The reaction O-H* + Ru(PhEt)(Et-chd) → O-Ru(PhEt)(Et-chd·H)* (Ru(PhEt)(Et-chd) = (1-ethyl-1,4-cyclohexadiene)(ethylbenzene)ruthenium) at a full inhibitor layer of (dimethylamino)trimethylsilane (bound by SiMe3(NMe2) + H* → SiC3H9* + C2H7N; 2.8 per nm²) on amorphous SiO2 with 4.1 OH per nm² (1.45 nm² cell, gas at 10 Pa) was studied in transition-state theory on ωB97M-V//r²SCAN+rVV10 (remark: not checked against measurements; a higher saddle may lie on the way; a spectator ligand has slipped on or left its metal; an unconfirmed saddle; crowded by its periodic images; one patch of a glass that a learned potential made; the slab has a lower form; with estimated vibrations), where its Arrhenius activation energy of the reaction from the adsorbed state at 250 °C equals 3.70 eV, its log10 of the first-order rate constant for reaction of the adsorbed species, in s⁻¹, at 250 °C equals -22.7 and its log10 of the site-normalised forward rate (s⁻¹) at 250 °C, reverse step neglected equals -31.5. Within transition-state theory on rev-vdW-DF2//r²SCAN+rVV10, the reaction Ru(dmpd)2 → C14H21Ru* + H* (by C-H scission; Ru(dmpd)2 = bis(2,4-dimethylpentadienyl)ruthenium) at a full inhibitor layer of acetic acid (bound by AcOH → C2H3O2* + ½ H2; 7.6 per nm²) on bare Ru(0001) (1.57 nm² cell, gas at 10 Pa) (remark: not checked against measurements; from a constrained structure, not a true saddle; the inhibitors move aside, over an unknown barrier; with estimated vibrations) is found to have an Arrhenius activation energy of the reaction from the adsorbed state at 250 °C of 4.39 eV, a log10 of the first-order rate constant for reaction of the adsorbed species, in s⁻¹, at 250 °C of -29.9 and a base-10 logarithm of the reactive sticking coefficient, 250 °C of -45.7. Within transition-state theory on rev-vdW-DF2//r²SCAN+rVV10, the reaction Si(OH)(OtBu)3 → C12H27O4Si* + H* (by O-H scission, opening one of the surface's Si-N bonds; Si(OH)(OtBu)3 = tris(tert-butoxy)(hydroxy)silane) on a-Si$_3$N$_4$ with an areal density of 4.3 per nm² for NH$_2$ and 4.3 per nm² for NH (1.16 nm² supercell, gas pressure 10 Pa) (remark: this method missed its lab check on sticking probabilities; a lower path may exist; crowded by its periodic images; its edge-sharing tetrahedra may be unusually reactive; one patch of a glass that a learned potential made; the slab has a lower form) is found to have an Arrhenius activation energy of the reaction from the adsorbed state at 250 °C of 0.83 eV, a log10 of the first-order rate constant for reaction of the adsorbed species, in s⁻¹, at 250 °C of 4.6, a log10 of the reverse rate constant in s⁻¹ at 250 °C of 2.3 and a log10 of the site-normalised forward rate (s⁻¹) at 250 °C, reverse step neglected of 0.9.